Simulation summary

| Compound | Case | Theory | Remark | Thermochemical threshold energy at 0 K [eV] |
|---|---|---|---|---|
| the gas-phase dissociative electron attachment e⁻ + AsOI → AsI⁻ + O | - | ωB97M-V//ωB97X-D3(BJ) | not checked against measurements | 3.38 |
| electron-induced cleavage of a free Zr(SiH3)Cl3 molecule into neutral ZrCl3, the SiH3⁺ fragment ion and 2 outgoing electrons | - | B2GP-PLYP-D3(BJ)//ωB97X-D3(BJ) | not checked against measurements | 10.43 |
| the gas-phase dissociative electron attachment e⁻ + 4-NCC6H4NH2 → C6H6N (SMILES Nc1cc[c]cc1) + CN⁻ | parent molecule: 4-aminobenzonitrile | CCSD(T)//ωB97X-D3(BJ) | not checked against measurements | 2.00 |
| the gas-phase dissociative ionization e⁻ + Hf(EtCp)(NMe2) → Hf(NMe2) + EtCp⁺ + 2 e⁻ | - | B2GP-PLYP-D3(BJ)//ωB97X-D3(BJ) | not checked against measurements; a ground state's spin is unsure | 12.04 |
| Rh⁻ + Br channel of DEA to gaseous RhBr | - | r²SCAN-D4//ωB97X-D3(BJ) | not checked against measurements; includes a large, rough spin-orbit shift; an atom's spin-orbit lowering may be too small | 2.14 |
| the gas-phase dissociative ionization e⁻ + TiCl(NH3) → Ti(NH3)⁺ + Cl + 2 e⁻ | - | r²SCAN-D4//ωB97X-D3(BJ) | not checked against measurements; a ground state's spin is unsure | 10.25 |
| dissociative electron attachment to gas-phase IrF6 yielding IrF5⁻ + F | - | PBE0-D3(BJ)//ωB97X-D3(BJ) | not checked against measurements; includes a large, rough spin-orbit shift | -1.66 |
| Cl⁻ + SbCl(NCO)⁺ ion-pair channel of gas-phase SbCl2(NCO) under electron impact | - | CCSD(T)//ωB97X-D3(BJ) | not checked against measurements | 7.97 |
| the gas-phase dissociative ionization e⁻ + ZrCp(OH) → ZrCp + OH⁺ + 2 e⁻ | - | ωB97M-V//ωB97X-D3(BJ) | not checked against measurements; a ground state's spin is unsure | 18.65 |
| e + CF2Cl2 → Cl + CF2Cl+ + 2e (dissociative ionization, gas phase) | - | ωB97M-V//ωB97X-D3(BJ) | - | 11.89 |
| gas-phase dissociative electron attachment e⁻ + SnH2(NCMe) → SnH2⁻ + MeCN | NCMe: acetonitrile | CCSD(T)//ωB97X-D3(BJ) | not checked against measurements | -0.60 |
| the gas-phase dissociative electron attachment e⁻ + AlHI2 → AlHI⁻ + I | - | B2GP-PLYP-D3(BJ)//ωB97X-D3(BJ) | not checked against measurements | 1.70 |